r2SCAN meta-GGA run on cation-deficient wurtzite Al₀.₇₅Sc₀.₂₅N with 2.08% of cation sites vacant to compensate Zr on 6.25% of cation sites, no applied stress, one SQS realization with cell contents Al₃₂Sc₁₂Zr₃N₄₈ finished: stiffened longitudinal acoustic velocity along c = 8.77 km s⁻¹
DFT (PBEsol) run on wurtzite GaN with Zn on 12.5% of the cation sites and Hf on 12.5% of the cation sites, stress-free, one quasi-random Ga36Zn6Hf6N48 cell (remark: not checked against measurements) finished: stiffened longitudinal acoustic velocity along c = 6.59 km s⁻¹
DFT (PBEsol) run on B-substituted wurtzite GaN (16.7% cation-site substitution), (0001) film, in-plane biaxial strain -3%, a single quasi-random Ga₄₀B₈N₄₈ configuration (remark: not checked against measurements) finished: stiffened longitudinal acoustic velocity along c = 8.45 km s⁻¹
HSE06 hybrid DFT run on wurtzite AlN with Mg on 16.7% of the cation sites and Sn on 16.7% of the cation sites, stress-free, one quasi-random Al32Mg8Sn8N48 cell finished: stiffened longitudinal acoustic velocity along c = 9.10 km s⁻¹